{"compound": "pair of neutral F and Bi atoms in vacuum", "system": "lowest electronic state found, relative to the separate atoms", "method": "scalar-relativistic Hartree-Fock", "remark": "not checked against measurements", "interatomic potential at 0.25 Å [eV]": 7264.9, "interatomic potential at 0.3 Å [eV]": 4687.9, "interatomic potential at 0.35 Å [eV]": 3173.5, "interatomic potential at 0.4 Å [eV]": 2233.1, "interatomic potential at 0.45 Å [eV]": 1612.8, "interatomic potential at 0.5 Å [eV]": 1183.5}
{"compound": "Pca2_1 ZrO2:(Y,Si) with 6.25% Y and 3.12% Si on the cation sublattice and 1.56% charge-compensating V_O on the O sublattice", "system": "stress-free, one quasi-random Zr29Y2SiO63 cell", "method": "r2SCAN+rVV10", "remark": "not checked against measurements", "VRH bulk modulus [GPa]": 201, "Hill-averaged shear modulus [GPa]": 90}
{"compound": "reaction Al(CH3CH(CH2)CH3)2(iPr-amd)* → Al(CH3CH(CH2)CH3)(iPr-amd)* + CH3CH(CH2)CH3* on Al/Co-terminated CoAl(110)", "system": "iPr-amd: N,N'-diisopropylacetamidinate", "method": "RPBE//rev-vdW-DF2", "remark": "further bonds break past the saddle", "E_a,app (from the gas-phase reactant) [eV]": 1.97}
{"compound": "monoclinic HfO2", "system": "Li_Hf defect, charge -3", "method": "GGA-PBEsol", "d(Li–O) to the closest O atom [Å]": 1.93, "distance between Li and its 2nd closest neighboring O atom [Å]": 2.02, "Li–O distance (3rd nearest O atom) [Å]": 2.15, "Li–O distance (4th nearest O atom) [Å]": 2.29, "Li–O distance (5th nearest O atom) [Å]": 2.38, "Li–O distance (6th nearest O atom) [Å]": 2.48}
{"compound": "a-SiO2 with a surface OH coverage of 4.1 per nm²", "system": "HfCl4 adsorbed on a full inhibitor layer of butyltrihydroxysilane (bound by Si(nBu)(OH)3 + H* → SiC4H11O2* + H2O; 2.8 per nm²), less one molecule per cell,, 1.45 nm² cell", "method": "HSE06-D3(BJ)//r2SCAN+rVV10", "remark": "not checked against measurements; one patch of a glass that a learned potential made; the slab has a lower form", "molecular adsorption energy (negative if bound) [eV]": -1.75}
{"compound": "clean ruthenium (0001) surface", "system": "inhibitor layer of butyltrihydroxysilane (bound by Si(nBu)(OH)3 → SiC4H11O3* + ½ H2), 1.57 nm² cell", "method": "rev-vdW-DF2//r2SCAN+rVV10", "remark": "r2SCAN+rVV10 missed its lab check on layers' densities and losses", "reaction energy per added molecule from 0 to 0.6 per nm² [eV]": -1.52, "reaction energy per added molecule from 0.6 to 1.3 per nm² [eV]": -1.70, "reaction energy per added molecule from 1.3 to 1.9 per nm² [eV]": -2.39, "reaction energy per added molecule from 1.9 to 2.5 per nm² [eV]": -1.97, "reaction energy per added molecule from 2.5 to 3.2 per nm² [eV]": -2.01, "reaction energy per added molecule from 3.2 to 3.8 per nm² [eV]": -2.50}
{"compound": "Mo/o-Hf0.5Zr0.5O2/Mo stack in short circuit ((001)-oriented Pca2_1 film, (110)-oriented metal)", "system": "8 cation planes thick, ordered alloy, bcc Mo strained to fit the film, abrupt single-domain model, polarization counted from cubic fluorite, polarized from bottom to top, with one O vacancy between cation planes 5 and 6 from the bottom, on a site that is threefold in the bulk, one per 79 Å², neutral cell, planes counted from the interface that the polarization points away from", "method": "r2SCAN+rVV10", "remark": "not checked against measurements; the defect is spread over several sites", "Bader charge averaged over the cations in cation plane 1 [e]": 2.41, "Bader charge averaged over the cations in cation plane 2 [e]": 2.67, "Bader charge averaged over the cations in cation plane 3 [e]": 2.67, "Bader charge averaged over the cations in cation plane 4 [e]": 2.67, "Bader charge averaged over the cations in cation plane 5 [e]": 2.67, "Bader charge averaged over the cations in cation plane 6 [e]": 2.66}
{"compound": "gas-phase reaction [Hf(SMe)4]2 → 2 Hf(SMe)4", "method": "r2SCAN-D4//PBE0-D3(BJ)", "remark": "not checked against measurements", "enthalpy change of dissociation at 298 K [kJ/mol]": 158.8}
{"compound": "gas-phase dissociative ionization e⁻ + CoCp(OH2) → Co(OH2) + Cp⁺ + 2 e⁻", "method": "r2SCAN-D4//ωB97X-D3(BJ)", "remark": "not checked against measurements", "thermochemical threshold at 0 K [eV]": 11.52}
{"compound": "YNi2B2C", "space_group": "I4/mmm", "system": "r2SCAN structure", "method": "LAK + Boltzmann transport with a constant mean free path", "remark": "not checked against measurements", "orbital magnetoresistance with the field perpendicular to the current (three-axis average, field × mean free path = 100 T nm) [%]": 1.4, "orbital magnetoresistance with the field perpendicular to the current (three-axis average, field × mean free path = 1000 T nm) [%]": 30, "orbital Δρ/ρ (B ∥ I, three-axis average, Bℓ = 100 T nm) [%]": 0.59, "orbital Δρ/ρ (B ∥ I, three-axis average, Bℓ = 1000 T nm) [%]": 15}
{"compound": "pair of neutral Lu and Os atoms in vacuum", "system": "lowest electronic state found, relative to the separate atoms", "method": "scalar-relativistic r2SCAN", "remark": "not checked against measurements", "interatomic potential at 1 Å [eV]": 258.7}
{"compound": "amorphous In-Ga oxide (In:Ga = 1:2)", "system": "Ga atom (bonded to 4 O; 3.15 Å from the defect) at interstitial H (charge -1; as H on metal; nearest metals Ga at 1.5 Å, In at 3.0 Å, In at 3.0 Å, Ga at 3.1 Å and Ga at 3.2 Å)", "method": "r²SCAN", "remark": "not checked against measurements; a learned potential made the glass; usually not the lowest form at this charge; without the cell's charged background, about 0.2 eV higher per unit of positive charge; with the core hole its sign may differ", "initial-state contribution to the Ga 1s binding energy shift from the average over Ga atoms in the defect-free film [eV]": 0.01, "Ga 1s BE shift (initial state only, same atom, defective minus pristine) [eV]": -0.01}
{"compound": "C_i near the SiO2/4H-SiC interface, polar (0001) and (000-1) faces", "system": "6.1 Å into the 4H-SiC from interface 2, the C face, (000-1), of 4H-SiC against SiO2, bonded to 1 C + 2 Si at charge +2, bonded to 4 Si at charge -2, Fermi level at the VBM of 4H-SiC, against graphite", "method": "HISS", "remark": "one site in one model; a lower state of another sort isn't counted; the defect moves or rebonds away from this site; not checked against measurements", "defect formation energy E_f for q = -1 [eV]": 9.47}
{"compound": "(0001)-oriented β-Si3N4 with surface concentrations of 6.0 × 10¹⁴ NH2/cm² and 6.0 × 10¹⁴ NH/cm²", "system": "Cl atom (in ClH3NSi; bonded to Si) of the adsorbed product of the step N-SiHCl2* + NH3 → N-SiHCl(NH2)* + HCl (earlier: SiHCl3 binds at N-H and loses Cl as HCl), coverage 0.67 per nm²", "method": "HSE06 ΔSCF on r2SCAN+rVV10 geometries", "remark": "not checked against measurements; the product may have lower forms", "Cl 2p3/2 core-electron binding energy shift (ΔCEBE) relative to Cl bound to Si in an isolated SiHCl3 molecule [eV]": -2.58}
{"compound": "Mg-Ta co-doped wurtzite GaN with 33.3% Mg and 16.7% Ta on the cation sites", "system": "stress-free, one quasi-random Ga24Mg16Ta8N48 cell, single domain", "method": "GGA-PBEsol", "remark": "not checked against measurements", "elastic stiffness constant C11 [GPa]": 244, "elastic stiffness constant C12 [GPa]": 114, "elastic stiffness constant C13 [GPa]": 96, "elastic stiffness constant C33 [GPa]": 186, "elastic stiffness constant C44 [GPa]": 69}
{"compound": "hydroxylated alpha-phase Al2O3 (0001) with 15.3 × 10¹⁴ bridging OH groups per cm²", "system": "surface O atom (bonded to H and Al, and to B of the adsorbate; donating an H bond to O; 0.6 Å above the adsorbate-free surface's top heavy atom) beside intact adsorbed BBr3, coverage 0.73 per nm²", "method": "PBEsol ΔSCF on r2SCAN+rVV10 geometries", "remark": "its lab check passed, but had no case like this; a bond of the surface opens", "oxygen 1s ionisation energy referred to the adsorbate-free surface's vacuum level after calibration against a single measured line [eV]": 536.85, "O 1s core-level shift with respect to the substrate line [eV]": 2.51}
{"compound": "amorphous indium gallium zinc oxide with an atomic ratio of In:Ga:Zn = 3:1:2", "system": "O atom (bonded to 2 In and 2 Zn; 2.43 Å from the defect) at interstitial H (charge -1; as H on metal; nearest metals Zn at 1.8 Å, In at 1.9 Å, In at 2.8 Å, Zn at 3.1 Å and Ga at 3.3 Å)", "method": "r²SCAN", "remark": "not checked against measurements; a learned potential made the glass; usually not the lowest form at this charge; without the cell's charged background, about 0.2 eV higher per unit of positive charge; with the core hole its sign may differ", "initial-state contribution to the O 1s binding energy shift from the average over O atoms in the defect-free film [eV]": -0.53, "O 1s BE shift (initial state only, same atom, defective minus pristine) [eV]": -0.38}
{"compound": "amorphous InGaZnO4", "system": "O atom (bonded to 2 In, 1 Ga and 1 Zn; 2.93 Å from the defect) at an O vacancy (charge 0; the missing O was bonded to 3 In and 1 Ga; nearest metals In at 1.5 Å, In at 2.1 Å, Ga at 2.5 Å, In at 2.8 Å and Ga at 3.5 Å)", "method": "HSE06 on r2SCAN geometries", "remark": "such values missed their lab check; a learned potential made the glass", "C_Q(¹⁷O) [MHz]": 4.71}
{"compound": "substitutional Cu at a top-layer Si site of the Si-terminated tetragonal MoSi2(112) surface", "method": "rev-vdW-DF2", "remark": "metastable, as the impurity lies lower away from the site", "h_Cu above the clean-surface top atomic plane [Å]": 0.12, "shift of Cu from its lattice site [Å]": 0.17, "minimum Cu–Si interatomic distance [Å]": 2.47, "minimum Cu–Mo interatomic distance [Å]": 2.65, "Bader charge of the copper atom [e]": -0.04, "max. host atom displacement [Å]": 0.15}
{"compound": "pair of neutral Ne and Al atoms in vacuum", "system": "lowest electronic state found, relative to the separate atoms", "method": "scalar-relativistic r2SCAN", "remark": "not checked against measurements", "interatomic potential at 0.9 Å [eV]": 51.97, "interatomic potential at 1 Å [eV]": 30.94, "interatomic potential at 1.1 Å [eV]": 18.76, "interatomic potential at 1.2 Å [eV]": 11.64, "interatomic potential at 1.3 Å [eV]": 7.436, "interatomic potential at 1.4 Å [eV]": 4.906}
{"compound": "fluorosilicate glass (SiOF) with 7% F (modelled as Si36F8O68)", "system": "reaction Si-F + HF → Si-F + HF of one molecule with one Si-F bond, at one 1.59 Å bond picked as typical, with the attacked Si bonded to 1 F and 3 O, and the leaving F to 1 Si", "method": "r2SCAN on r2SCAN+rVV10 geometries", "remark": "not checked against measurements; the glass is a bond-switching model", "relative energy ΔE of the reactant complex (free gas + empty glass = 0) [eV]": -0.37}
{"compound": "CaPtSn", "space_group": "Pnma", "system": "r2SCAN structure, axes b < a < c", "method": "r2SCAN + Boltzmann transport with a constant mean free path", "remark": "this method missed its lab check; the mean Hall coefficient's sign depends on the scattering that is assumed; the bands' parts of the mean Hall coefficient nearly cancel, so unequal scattering could change even its sign", "initial slope dρ_H/dB of the ordinary Hall resistivity for B ∥ a at 295 K (negative if electron-like) [×10⁻¹⁰ m³/C]": 2.45, "weak-field ordinary Hall coefficient at 295 K with the magnetic field along the b axis [×10⁻¹⁰ m³/C]": -2.30, "low-field ordinary Hall coefficient R_H at 295 K for B ∥ c [×10⁻¹⁰ m³/C]": -4.03, "295 K ordinary Hall coeff. (low field, avg. over directions, − for electrons, + for holes) [×10⁻¹⁰ m³/C]": -1.29}
{"compound": "the gas-phase ion-pair formation e⁻ + IrMeCl → IrMe⁺ + Cl⁻ + e⁻", "method": "B2GP-PLYP-D3(BJ)//ωB97X-D3(BJ)", "remark": "not checked against measurements; a ground state's spin is unsure", "thermochemical threshold at 0 K [eV]": 8.12}
{"compound": "wurtzite ZnO", "system": "N_O-v_O, charge -1, Cs symmetry, local vibrational mode: the 3rd highest of 3, mainly a stretch of Zn-N", "method": "r²SCAN", "remark": "may lie within the host's longitudinal optical band", "fraction of the mode's kinetic energy localized on the defect's N atom": 0.78, "fractional contribution to the mode kinetic energy from a Zn neighbour 1.93 Å away from the N of the defect": 0.05, "polar angle θ of the displacement relative to c (defect N) [°]": 11}